Simulation summary

2H-MoSe2 [P63/mmc], neutral Mo-on-Se antisite, 24-atom cell, Mo-rich
functional: DFT-r2SCAN
remark: doubtful: it includes the strain energy of another functional's geometry
defect formation energy: 3.6 eV